Simulation summary

Q: What does GGA-PBEsol give for a SrTiSn₃(11-20) slab (No. 194) (13.8 Å slab)?
A: The vacuum work function is 4.21 eV.

Task: estimate the GGA-PBEsol result for a TiTaNiAu(110) slab (No. 99) (9.0 Å slab).
Answer: vacuum work function 4.57 eV

Task: estimate the mBEEF result for Mn substituting for Cr in a sheet of CrI3 (1 in 8).
Answer: vacuum work function 6.04 eV

Q: What does r²SCAN give for a Ba₃Sr₃Mg₂(010) slab (No. 71) (8.9 Å slab)?
A: The vacuum work function is 2.49 eV.